{"compound": "In4PAs3", "space_group": "I-42m", "method": "GFN1-xTB (tight binding)", "c44 [GPa]": 19.99, "Poisson's ratio (Voigt–Reuss–Hill average)": 0.373, "Vickers hardness (empirical model) [GPa]": 2.353, "polycrystalline longitudinal elastic wave velocity v_l [km s⁻¹]": 3.786, "transverse acoustic velocity v_T in polycrystalline form [km s⁻¹]": 1.704, "Debye temperature derived from elastic moduli [K]": 189.2}
{"compound": "Hg₃S₂Te", "space_group": "P3m1", "system": "with the lattice vectors of Cd₃S₂Te", "method": "PET-OMat-S (machine-learned potential)", "c44 [GPa]": 8.33, "Poisson's ratio (Voigt–Reuss–Hill average)": 0.387, "polycrystalline longitudinal elastic wave velocity v_l [km s⁻¹]": 2.890, "transverse acoustic velocity v_T in polycrystalline form [km s⁻¹]": 1.242, "Debye temperature derived from elastic moduli [K]": 135.5}
{"compound": "bcc Na", "observed": "C44 = 4.19 GPa (cubic, single crystal, 299 K), Poisson's ratio = 0.34", "method": "PBEsol+SOC", "c44 [GPa]": 6.33, "Poisson's ratio (Voigt–Reuss–Hill average)": 0.344}
{"compound": "NiPtSmSi₂", "space_group": "I4mm", "method": "MACE-MPA-0 (machine-learned potential)", "c44 [GPa]": 52.78}
{"compound": "CdCuCl4", "space_group": "I-4", "method": "MACE-MPA-0 (machine-learned potential)", "c44 [GPa]": 4.57}
{"compound": "Mn2TiSnO6", "space_group": "R3", "method": "MACE-MPA-0 (machine-learned potential)", "c44 [GPa]": 60.81, "Poisson's ratio (Voigt–Reuss–Hill average)": 0.325, "polycrystalline longitudinal elastic wave velocity v_l [km s⁻¹]": 6.923, "transverse acoustic velocity v_T in polycrystalline form [km s⁻¹]": 3.524, "Debye temperature derived from elastic moduli [K]": 514.9}
{"compound": "Al₂Ga₅YO₁₂", "space_group": "R3", "method": "MACE-MPA-0 (machine-learned potential)", "c44 [GPa]": 73.36, "Poisson's ratio (Voigt–Reuss–Hill average)": 0.312, "polycrystalline longitudinal elastic wave velocity v_l [km s⁻¹]": 7.324, "transverse acoustic velocity v_T in polycrystalline form [km s⁻¹]": 3.825, "Debye temperature derived from elastic moduli [K]": 587.1}
{"compound": "VHfN₂", "space_group": "P3m1", "method": "MACE-MPA-0 (machine-learned potential)", "c44 [GPa]": 124.4, "Poisson's ratio (Voigt–Reuss–Hill average)": 0.294, "polycrystalline longitudinal elastic wave velocity v_l [km s⁻¹]": 6.184, "transverse acoustic velocity v_T in polycrystalline form [km s⁻¹]": 3.342, "Debye temperature derived from elastic moduli [K]": 511.1}